Calculated properties

crystal; space group; functional; net spin moment [μB/atom]
Mo₉O₂₅; Pc; r²SCAN+U; 0.0